Calculated properties

LAK on r2SCAN geometries run on Ga₂O₃ (amorphous), O atom (bonded to 3 Ga; 2.90 Å from the defect) at an O vacancy holding one H (charge -1; as H on metal; the missing O was bonded to 3 Ga; nearest metals Ga at 1.7 Å, Ga at 1.9 Å, Ga at 2.1 Å, Ga at 3.1 Å and Ga at 3.3 Å) (remark: such values missed their lab check; a learned potential made the glass; metals trap two of the electrons; includes a lasting rearrangement of the glass) finished: ¹⁷O quadrupolar coupling constant C_Q = 4.57 MHz
DFT (r2SCAN) run on amorphous oxide of In and Zn in the atomic ratio 1:5, O atom (bonded to 4 Zn; 3.76 Å from the defect) at interstitial H (charge +1; as a hydroxyl; nearest metals Zn at 2.3 Å, Zn at 2.4 Å, In at 2.5 Å, In at 2.7 Å and Zn at 2.9 Å) (remark: such values missed their lab check; a learned potential made the glass) finished: ¹⁷O quadrupolar coupling constant C_Q = -1.88 MHz, electric-field-gradient (EFG) asymmetry η = 0.40
LAK on r2SCAN geometries run on amorphous oxide with a metal composition of In:Ga:Zn = 1:2:1, O atom (bonded to 2 In, 1 Ga and 1 Zn; 3.46 Å from the defect) at an O vacancy (charge 0; the missing O was bonded to 1 In, 1 Ga and 1 Zn; nearest metals Ga at 1.7 Å, Zn at 1.7 Å, In at 2.9 Å, Ga at 3.1 Å and Ga at 3.2 Å) (remark: such values missed their lab check; a learned potential made the glass; includes a lasting rearrangement of the glass) finished: ¹⁷O quadrupolar coupling constant C_Q = 4.58 MHz
LAK on r2SCAN geometries run on amorphous oxide of Ga and Zn in the atomic ratio 1:2, O atom (bonded to 1 Ga and 3 Zn at 1.93 to 2.06 Å), sample 4, generated by quenching, no defect introduced (remark: such values missed their lab check; a learned potential made the glass) finished: ¹⁷O quadrupolar coupling constant C_Q = -1.90 MHz
LAK on r2SCAN geometries run on amorphous oxide of In and Ga in the atomic ratio 2:1, O atom (bonded to 4 In at 2.07 to 2.39 Å), sample 8, generated by quenching, no defect introduced (remark: such values missed their lab check; a learned potential made the glass) finished: ¹⁷O quadrupolar coupling constant C_Q = 0.88 MHz
HSE06 on r2SCAN geometries run on amorphous In-Zn oxide (In:Zn = 2:1), O atom (bonded to 3 In and 2 Zn; 2.79 Å from the defect) at an O vacancy (charge +2; the missing O was bonded to 3 In; nearest metals In at 1.9 Å, In at 2.2 Å, In at 2.5 Å, In at 3.0 Å and In at 3.2 Å) (remark: such values missed their lab check; a learned potential made the glass) finished: ¹⁷O quadrupolar coupling constant C_Q = -2.25 MHz
DFT (r2SCAN) run on amorphous oxide with a metal composition of In:Ga:Zn = 5:1:6, O atom (bonded to 2 In and 2 Zn; 3.36 Å from the defect) at an O vacancy with one H 2.6 Å away (charge -1; as H on metal; the missing O was bonded to 2 In and 2 Zn; the metals nearest to the vacant site are In at 1.6 Å, In at 1.9 Å, Zn at 2.6 Å, Zn at 2.7 Å and Zn at 2.9 Å) (remark: such values missed their lab check; a learned potential made the glass; it may ionize in a larger cell; metals trap two of the electrons, and in HSE06 such forms are almost never as stable as charge +1) finished: ¹⁷O quadrupolar coupling constant C_Q = -2.41 MHz, electric-field-gradient (EFG) asymmetry η = 0.82
DFT (r2SCAN) run on amorphous oxide of In and Ga in the atomic ratio 1:1, O atom (bonded to 2 In and 1 Ga; 2.91 Å from the defect) at an O vacancy holding one H (charge +1; as H on metal; the missing O was bonded to 1 In and 2 Ga; nearest metals Ga at 1.9 Å, Ga at 1.9 Å, In at 2.4 Å, In at 3.4 Å and Ga at 3.5 Å) (remark: such values missed their lab check; a learned potential made the glass) finished: ¹⁷O quadrupolar coupling constant C_Q = 5.33 MHz, electric-field-gradient (EFG) asymmetry η = 0.49
DFT (r2SCAN) run on amorphous oxide with a metal composition of In:Ga:Zn = 1:1:2, O atom (bonded to 2 In and 2 Zn; 3.54 Å from the defect) at an O vacancy (charge +2; the missing O was bonded to 4 In; nearest metals In at 2.3 Å, In at 2.4 Å, In at 2.4 Å, Zn at 2.8 Å and In at 3.3 Å) (remark: such values missed their lab check; a learned potential made the glass; includes a lasting rearrangement of the glass) finished: ¹⁷O quadrupolar coupling constant C_Q = 1.81 MHz, electric-field-gradient (EFG) asymmetry η = 0.26
LAK on r2SCAN geometries run on amorphous oxide with a metal composition of In:Ga:Zn = 1:4:1, O atom (bonded to 3 Ga; 2.78 Å from the defect) at an O vacancy (charge 0; the missing O was bonded to 2 Ga and 1 Zn; nearest metals Zn at 1.3 Å, Ga at 1.5 Å, Ga at 2.9 Å, Ga at 3.2 Å and Ga at 3.3 Å) (remark: such values missed their lab check; a learned potential made the glass) finished: ¹⁷O quadrupolar coupling constant C_Q = 5.66 MHz
LAK on r2SCAN geometries run on amorphous oxide of Ga and Zn in the atomic ratio 1:5, O atom (of a hydroxyl; neighbours Zn at 1.97 Å (which has 4 O), Zn at 2.06 Å (3 O), Zn at 2.36 Å (5 O); H at 0.984 Å; 0.98 Å from the defect) at interstitial H (charge -1; as a hydroxyl; nearest metals Zn at 2.5 Å, Zn at 2.6 Å, Zn at 2.7 Å, Zn at 2.8 Å and Zn at 2.9 Å) (remark: such values missed their lab check; a learned potential made the glass; metals trap two of the electrons, and in HSE06 such forms are almost never as stable as charge +1; includes a lasting rearrangement of the glass) finished: ¹⁷O quadrupolar coupling constant C_Q = -5.81 MHz, electric-field-gradient (EFG) asymmetry η = 0.48
LAK on r2SCAN geometries run on amorphous Ga-Zn oxide (Ga:Zn = 2:1), O atom (bonded to 2 Ga and 1 Zn at 1.84 to 2.14 Å), defect-free, quenched sample 5 (remark: such values missed their lab check; a learned potential made the glass) finished: ¹⁷O quadrupolar coupling constant C_Q = 4.23 MHz
HSE06 on r2SCAN geometries run on amorphous In-Ga-Zn oxide (In:Ga:Zn = 10:1:1), O atom (bonded to 2 In, 1 Ga and 1 Zn; to 3 In and 1 Ga without the defect; 2.40 Å from the defect) at an O vacancy holding two H (charge +2; as one H on metal and a hydroxyl; the missing O was bonded to 2 Ga and 1 Zn; nearest metals Ga at 1.8 Å, Zn at 1.9 Å, Ga at 2.8 Å, Ga at 3.2 Å and In at 3.5 Å) (remark: such values missed their lab check; a learned potential made the glass; the sign means little, as η is near 1) finished: ¹⁷O quadrupolar coupling constant C_Q = 1.92 MHz
LAK on r2SCAN geometries run on amorphous oxide of In and Zn in the atomic ratio 5:1, O atom (bonded to 3 In and 1 Zn; 2.64 Å from the defect) at an O vacancy holding one H (charge +1; as H on metal; the missing O was bonded to 3 In and 1 Zn; nearest metals In at 1.8 Å, In at 2.0 Å, Zn at 2.2 Å, In at 2.4 Å and In at 3.4 Å) (remark: such values missed their lab check; a learned potential made the glass; includes a lasting rearrangement of the glass) finished: ¹⁷O quadrupolar coupling constant C_Q = 1.52 MHz
LAK on r2SCAN geometries run on In₂O₃ (amorphous), O atom (bonded to 3 In; 2.78 Å from the defect) at interstitial H (charge -1; as a hydroxyl; nearest metals In at 2.6 Å, In at 2.7 Å, In at 2.7 Å, In at 2.9 Å and In at 2.9 Å) (remark: such values missed their lab check; a learned potential made the glass; metals trap two of the electrons, and in HSE06 such forms are almost never as stable as charge +1; includes a lasting rearrangement of the glass) finished: ¹⁷O quadrupolar coupling constant C_Q = 2.18 MHz
DFT (r2SCAN) run on amorphous oxide with a metal composition of In:Ga:Zn = 1:3:2, O atom (bonded to 1 In, 1 Ga and 1 Zn; 3.28 Å from the defect) at an O vacancy (charge +2; the missing O was bonded to 1 In, 1 Ga and 2 Zn; nearest metals Ga at 1.9 Å, Zn at 2.3 Å, Zn at 2.3 Å, In at 2.8 Å and Zn at 3.4 Å) (remark: such values missed their lab check; a learned potential made the glass) finished: ¹⁷O quadrupolar coupling constant C_Q = 5.08 MHz, electric-field-gradient (EFG) asymmetry η = 0.34